compound, space group, system, functional, remark, result
HfO2, Pca21, Si on Hf's site next to Si on Hf's site, r²SCAN, -, metastable transition level above valence band (0/-1) 4.75 eV; metastable transition level above valence band (-1/-2) 2.84 eV
β-gallium(III) oxide, C2/m, gallium self-interstitial adjacent to a nitrogen atom occupying an oxygen lattice site (Gaᵢ–N_O), r²SCAN, N_O–Ga_i(+4) may not be converged, metastable transition level above valence band (+4/+3) -0.14 eV
baddeleyite (zirconium dioxide), -, strontium atom occupying a zirconium lattice site adjacent to a fluorine atom occupying an oxygen lattice site (Sr_Zr–F_O), r²SCAN, the host may rearrange around F_O–Sr_Zr(+1), metastable transition level above valence band (+1/0) 0.30 eV
corundum (aluminum oxide), -, vacancy on the oxygen sublattice adjacent to a carbon atom occupying an aluminum lattice site (V_O–C_Al), r²SCAN, C_Al–v_O(-2) can rearrange into a lower defect; C_Al–v_O can rearrange into a lower defect, metastable transition level above valence band (-2/-3) 6.54 eV
MgO, Fm-3m, N on O's site next to a vacancy of O, PBE0, -, metastable transition level above valence band (+3/+2) 0.49 eV
monoclinic ordered Hf₀.₅Zr₀.₅O₂, Pc, "tungsten atom occupying a hafnium lattice site adjacent to a magnesium atom occupying a hafnium lattice site (W_Hf–Mg_Hf), ordered alloy phase", PBE0, some electrons of Mg_Hf–W_Hf(-5) may be the host's own; Mg_Hf–W_Hf(-5) may not be converged, metastable transition level above valence band (-4/-5) 5.64 eV
beta-silicon nitride, -, titanium atom occupying a silicon lattice site adjacent to a silicon-on-nitrogen antisite (Ti_Si–Si_N), r²SCAN, -, metastable transition level above valence band (0/-1) 3.29 eV; metastable transition level above valence band (-1/-2) 3.54 eV